trigonal Cd₆S₅Se in P3m1 (-0.8% equibiaxial strain in (101̄0)) was studied in HSE06@PBE, where its computed minimum vertical band gap equals 1.701 eV. Within GGA-PBE, a nanosheet of SnPtS₂Te₂ (remark: doubtful: the gap is so narrow that the bands may be crossed or inverted) is found to have a computed minimum vertical band gap of 0.403 eV. tetragonal KLiTe in P4/nmm (-1.5% equibiaxial strain in (001)) was studied in HSEsol, where its computed minimum vertical band gap equals 3.273 eV. orthorhombic AlTaO₄ in Cmmm was studied in HSE06, where its computed minimum vertical band gap equals 3.399 eV.